Compound, Space group, Theory, Remark, Hole mass (harmonic mean over directions) [m_e]
BaSrZr2O6, P4/mmm, RPBE+U, doubtful, 1.239
Li₄Zn₂SiGeO₈, No. 6, PBEsol, doubtful, 2.740